DFT results

r²SCAN run on Ca2RuZn2 [Immm], 99Ru Mössbauer spectrum finished: isomer shift against Ru metal (Ru) = -0.31 mm/s, quadrupole coupling (Ru) = 0.45 mm/s, field gradient Vzz (Ru) = 5.83 ×10²¹ V/m², field gradient's asymmetry (Ru) = 0.27
r²SCAN+rVV10 run on YScTe2 [R-3m] finished: field gradient Vzz (Y) = -0.02 ×10²¹ V/m², field gradient Vzz (Sc) = -0.03 ×10²¹ V/m², field gradient Vzz (Te) = 0.13 ×10²¹ V/m², field gradient's asymmetry (Te) = 0.00
r²SCAN run on MgAuZn2 [I-4m2] finished: states at the Fermi level = 0.22 per eV per atom
r²SCAN run on HfPd5 [C2/m] finished: absorption of a small sphere in water (400 to 700 nm) = 12 μm²/μm³, absorption of a small sphere in water (700 to 1350 nm) = 4.6 μm²/μm³
r²SCAN run on Cd2ScSbO6 [R3] finished: mean Bader charge (Cd) = 1.32 e, mean Bader charge (Sc) = 2.14 e, mean Bader charge (Sb) = 3.07 e, mean Bader charge (O) = -1.31 e
r²SCAN run on La12Ni6Ge [Im-3] finished: absorption of a small sphere in water (400 to 700 nm) = 18 μm²/μm³, absorption of a small sphere in water (700 to 1350 nm) = 4.8 μm²/μm³
r²SCAN run on YPt9In2 [P4/mmm] finished: absorption of a small sphere in water (400 to 700 nm) = 11 μm²/μm³, absorption of a small sphere in water (700 to 1350 nm) = 4.4 μm²/μm³
r²SCAN run on Ca2YbTaO6 [Pc] finished: energy above hull = 31 meV/atom, cohesive energy = 6.46 eV/atom, density = 6.80 g/cm³, formation energy with spin-orbit coupling = -3.354 eV/atom
r²SCAN run on ScHfIr6 [P4/mmm] finished: reflectance (450 nm) = 40 %, reflectance (550 nm) = 58 %, reflectance (633 nm) = 60 %, reflectance (650 nm) = 59 %
r²SCAN run on Sr2LaAg2 [P4/mbm] finished: daylight through a 10 nm film = 37 %, width of hyperbolic range = 0.00 eV, mean interband ε2 from 800 to 2500 nm = 33
r²SCAN+rVV10 run on KTlGeSe3 [C2/m] finished: hole mass (along b) = 0.63 m_e, hole mass (at 3° from a) = 1.4 m_e, hole mass (at 3° from the normal to the ab plane) = 3.9 m_e
r²SCAN run on LaTa2Co9 [R-3m] finished: largest spin moment within a sphere = 1.70 μB
r²SCAN run on NiCr5S8 [P2/m] finished: elastic constant (C46) = -9.8 GPa
r²SCAN run on Y3MgCu2AgIn2 [Amm2] finished: plasma frequency = 3.64 eV, rms Fermi velocity = 4.13 ×10⁵ m/s, resistivity times mean free path = 16.7 ×10⁻¹⁶ Ω m², lowest plasma frequency = 2.68 eV, highest plasma frequency = 5.04 eV, resistivity times mean free path along best axis = 9.22 ×10⁻¹⁶ Ω m²
HSE06 run on KLiPbCl4 [P2_1/m] finished: calculated least direct gap = 5.01 eV, calculated band gap with spin-orbit coupling = 4.32 eV, calculated least direct gap with spin-orbit coupling = 4.39 eV
r²SCAN run on Nb3C2P [P6_3/mmc] finished: volume = 12.8 Å³/atom
r²SCAN+U run on Co6OF11 [Cm] finished: bulk over shear modulus = 3.85, longitudinal sound speed = 5.88 km/s, transverse sound speed = 2.58 km/s, mean sound speed = 2.91 km/s, Debye temperature = 385 K, minimum lattice thermal conductivity = 1.2 W/(m K)
r²SCAN run on Ti2Ni2In [P4_2/mnm] finished: width of hyperbolic range = 0.00 eV, mean interband ε2 from 800 to 2500 nm = 37
r²SCAN run on TiTa2W [Fm-3m] finished: electrons per atom (filled shells, Ti 3d) = 2.9, band centre from the Fermi level (filled shells, Ti 3d) = -1.32 eV, electrons per atom (filled shells, Ta 5d) = 4.0, band centre from the Fermi level (filled shells, Ta 5d) = -1.86 eV, electrons per atom (filled shells, W 5d) = 5.1, band centre from the Fermi level (filled shells, W 5d) = -1.95 eV
r²SCAN run on TiPd4Au [Cmme] finished: states at Fermi level with spin-orbit coupling = 0.64 per eV per atom
r²SCAN run on TiPt6Sb [P4/mmm] finished: resistivity times mean free path along worst axis = 22.2 ×10⁻¹⁶ Ω m²
r²SCAN run on HfTi2Bi [P4/mmm] finished: colour CIELAB (L*) = 78, colour CIELAB (a*) = 0.00, colour CIELAB (b*) = 4, colour CIELAB (C*) = 4
r²SCAN run on Ba2Ag3Sn6 [P-62m] finished: states at the Fermi level = 0.37 per eV per atom
r²SCAN run on Ru2NbSi [P4/mmm] finished: states at the Fermi level per eV per atom of its element (Ru 4d) = 0.53, states at the Fermi level per eV per atom of its element (Nb 4d) = 1.23, states at the Fermi level per eV per atom of its element (Si 3p) = 0.095